DFT results

We ran HSE on interstitial gold in alpha-GeTe in R3m, rhombohedral and found that its shortest Au–Ge bond length, q = +1 is 2.54 angstrom.

We ran r²SCAN on interstitial gold in Ge (remark: the guest may have taken a host atom's site) and found that its shortest Au–Ge bond length, q = -1 is 2.34 angstrom.